DFT results

Within DFT (r2SCAN), C-substituted InAlP2 (P-4m2, 6.25% of Al atoms replaced, dopant density 6.8×10²⁰ cm⁻³) (ordered alloy, periodic array of neutral dopants, at the undoped r2SCAN lattice, site symmetry m, no spin-orbit coupling) (remark: not checked against measurements; another form is close in energy, and other methods may prefer it) is found to have a computed average energy above EV of the second-lowest minority-spin defect band in the gap of 1.89 eV, a computed energy of the bottom of the second-lowest minority-spin in-gap impurity band above the valence-band maximum of 1.69 eV, a computed E_top − E_VBM of the second-lowest minority-spin impurity band in the gap of 2.01 eV, an occupation of the second minority-spin in-gap impurity band counted up from the lowest of 0.0 %, a C share of the second-lowest minority-spin impurity band in the gap of 13 % and a proportion of the second-lowest in-gap impurity band localised on the neighbours of C (minority spin) of 24 %. Within LAK on r2SCAN geometries, Tl-substituted 4H-SiC (P63mc, 6.25% of Si atoms replaced, dopant density 3.0×10²¹ cm⁻³) (periodic array of neutral dopants, site beside 4 C (hexagonal), at the undoped r2SCAN lattice, site symmetry 3m, no spin-orbit coupling) (remark: not checked against measurements; another form is close in energy, and other methods may prefer it; its carriers are neither clearly free nor bound; the valence band edge is ill-defined) is found to have a computed average energy above EV of the second-lowest minority-spin defect band in the gap of 0.67 eV, a computed energy of the bottom of the second-lowest minority-spin in-gap impurity band above the valence-band maximum of 0.05 eV, a computed E_top − E_VBM of the second-lowest minority-spin impurity band in the gap of 1.07 eV, an occupation of the second minority-spin in-gap impurity band counted up from the lowest of 37 %, a Tl share of the second-lowest minority-spin impurity band in the gap of 22 % and a proportion of the second-lowest in-gap impurity band localised on the neighbours of Tl (minority spin) of 55 %. Within TASK on r2SCAN geometries, 4H-SiC (P63mc) with Mg on 1.56% of the C sites (7.6×10²⁰ cm⁻³) (periodic array of neutral dopants, site beside 4 Si (hexagonal), at the undoped r2SCAN lattice, site symmetry m, no spin-orbit coupling) (remark: not checked against measurements; another form is close in energy, and other methods may prefer it) is found to have a computed average energy above EV of the second-lowest minority-spin defect band in the gap of 2.52 eV, a computed energy of the bottom of the second-lowest minority-spin in-gap impurity band above the valence-band maximum of 2.44 eV, a computed E_top − E_VBM of the second-lowest minority-spin impurity band in the gap of 2.57 eV, an occupation of the second minority-spin in-gap impurity band counted up from the lowest of 0.0 %, a Mg share of the second-lowest minority-spin impurity band in the gap of 7 % and a proportion of the second-lowest in-gap impurity band localised on the neighbours of Mg (minority spin) of 41 %.